First-principles data

| formula | case | theory | remark | activation barrier from the adsorbed state [eV] | apparent activation energy (TS relative to the separated reactants) [eV] | ΔE‡_rev (adsorbed products) [eV] | maximum uphill energy along the full pathway through desorption, from any state to any later one [eV] |
|---|---|---|---|---|---|---|---|
| hydroxylated α-cristobalite SiO2(101) with 4.9 single silanols per nm² | reaction O-H* + SiH2I2 → O-SiH2I* + HI (first ligand exchange), cell cross-section 1.63 nm² parallel to the surface | ωB97M-V//r2SCAN+rVV10 | r2SCAN+rVV10 missed its lab check on barriers | 0.74 | 0.19 | 0.90 | 0.74 |